First-principles data

At the HSE06 level, a (100)-oriented surface of CaRhSb$_2$ (P4/nmm, tetragonal) (6.5 Å film) shows a workfunction of 4.21 eV.